MgNb4O10 (P1, triclinic), Zr atom occupying a Nb lattice site (site 4 of 4), 1 in 8 | TPSS (remark: doubtful: it includes the strain energy of another functional's geometry) | substitution energy -2.23 eV
ordered BaMg1.5Zn0.5 (R-3m, rhombohedral), Cd atom occupying a Mg lattice site, 1 in 12 | DFT-PBEsol | substitution energy -0.39 eV
tetragonal YC2 (I4/mmm), O substituting for C, 1 in 16 | r2SCAN+rVV10 | substitution energy -2.29 eV
BaMnAl3 (Pm-3m, cubic), K atom occupying a Ba lattice site, 1 in 8 | mBEEF (remark: doubtful: it includes the strain energy of another functional's geometry) | substitution energy 1.42 eV
Ag2TeSe4 (Pbam, orthorhombic), Sb atom occupying a Se lattice site (2-fold site), 1 in 16 | DFT-r2SCAN (remark: doubtful: the cells may differ in a second way, such as a distortion that only some of them made, so their differences needn't come from the stated change) | substitution energy -0.44 eV
La6Rh2CoAu (R3), Pd substituting for Rh (next to 1 Au and 6 La), 1 in 8 | vdW-DF-C09 (remark: doubtful: it includes the strain energy of another functional's geometry) | substitution energy 0.06 eV
Sr3Sc4O9 (R3, rhombohedral), La atom occupying a Sc lattice site (site 2 of 4), 1 in 8 | r2SCAN+rVV10 (remark: doubtful: it includes the strain energy of another functional's geometry) | substitution energy 1.10 eV
MgIn9Ga2 (P4/mmm, tetragonal), Zn atom occupying a Ga lattice site, 1 in 4 | DFT (LDA) (remark: doubtful: it includes the strain energy of another functional's geometry) | substitution energy 0.28 eV
Sn5S4Se6 (P3m1), Sb substituting for Sn (site 4 of 5), 1 in 15 | r2SCAN+D3(BJ) | substitution energy 1.02 eV
Fe3Co4NiB4 (Cm, monoclinic), Ru atom occupying a Fe lattice site (next to 4 B, 5 Co, 3 Fe and 3 Ni), 1 in 9 | r2SCAN+rVV10 | substitution energy 0.56 eV
AgAlTe2 (I-42d), Hf substituting for Ag, 1 in 10 | r2SCAN+D3(BJ)-ATM (remark: doubtful) | substitution energy 2.46 eV
IrNi3Si2 (Pmc21, orthorhombic), Cu atom occupying a Ni lattice site (next to 8 Ni and 5 Si), 1 in 12 | MACE-MPA-0 (machine-learned potential) | substitution energy 0.52 eV
Ag2CuSbS4 (I-42m), Cl substituting for S, 1 in 16 | DFT-PBEsol | substitution energy -0.71 eV
LaZnSi (P63/mmc, hexagonal), Ge atom occupying a Si lattice site, 1 in 12 | PET-OMat-S (machine-learned potential) | substitution energy -0.17 eV
Cd2Zn4SeTe5 (P1), B substituting for Zn (site 1 of 4), 1 in 8 | DFT-HSE06 | substitution energy 3.90 eV
IrSnSe (P21/c, monoclinic), P atom occupying a Sn lattice site, 1 in 12 | DFT-HSE06 (remark: doubtful: it includes the strain energy of another functional's geometry) | substitution energy 0.99 eV
Ca2La2Ru (P2/m), Ir substituting for Ru, 1 in 6 | DFT-PBEsol | substitution energy -0.87 eV
Ba2Au4Ga3Sb (P-4m2, tetragonal), As atom occupying a Sb lattice site, 1 in 4 | DFT-HSE06 | substitution energy 0.20 eV
AgIn2SbTe2 (Cm, monoclinic), Pb atom occupying an In lattice site, 1 in 12 | DFT-r2SCAN | substitution energy 0.76 eV
In5Al3As2Sb6 (Pm), Se substituting for Sb (site 1 of 6), 1 in 12 | r2SCAN+D3(BJ) (remark: doubtful: it includes the strain energy of another functional's geometry) | substitution energy -0.23 eV
LiSn2BiSe4 (P2/m, monoclinic), Hf atom occupying a Bi lattice site, 1 in 4 | N12 | substitution energy -1.62 eV
Ag4TeO4S (P213), Zn substituting for Ag (3-fold site), 1 in 16 | vdW-DF2 (remark: doubtful: it includes the strain energy of another functional's geometry) | substitution energy -0.55 eV
Li2TiTeO6 (R3), Zn substituting for Li (3-fold site), 1 in 8 | DFT-HSE06 (remark: doubtful: it includes the strain energy of another functional's geometry) | substitution energy 2.58 eV
chalcopyrite CuInS2 (I-42d), Zr substituting for Cu, 1 in 8 | GAM (remark: doubtful: it includes the strain energy of another functional's geometry) | substitution energy 1.26 eV
Se (Pm-3m, cubic), substitutional I atom, 1 in 32 | DFT-r2SCAN (remark: doubtful) | substitution energy 0.49 eV
YMnGe (Pnma, orthorhombic), Mo atom occupying a Mn lattice site, 1 in 8 | MS1 (remark: doubtful: it includes the strain energy of another functional's geometry) | substitution energy 0.81 eV
PdIn (C2/m, monoclinic), Pb atom occupying an In lattice site (next to 5 In and 6 Pd), 1 in 15 | GAM (remark: doubtful: it includes the strain energy of another functional's geometry) | substitution energy 0.53 eV
HfAuIn (P-6m2, hexagonal), Ni atom occupying an Au lattice site, 1 in 12 | DFT-HSE06 (remark: doubtful: it includes the strain energy of another functional's geometry) | substitution energy 0.32 eV
Mg2SiO4 (Cmc21, orthorhombic), H atom occupying an O lattice site (site 1 of 4), 1 in 24 | SevenNet-l3i5+D3(BJ) (machine-learned potential) | substitution energy 6.31 eV
ordered GaP0.125As0.875 (I-42m, tetragonal), Sn atom occupying a Ga lattice site (next to 3 As and 1 P), 1 in 16 | PET-MAD-S 1.6+D3(BJ) (machine-learned potential) | substitution energy 0.93 eV
Sc4BBi2 (I4/mmm, tetragonal), Sb atom occupying a Bi lattice site, 1 in 10 | DFT-PBEsol | substitution energy -0.45 eV
MgZr3C2 (P63/mmc, hexagonal), B atom occupying a C lattice site, 1 in 12 | DFT (LDA) (remark: doubtful: it includes the strain energy of another functional's geometry) | substitution energy 1.12 eV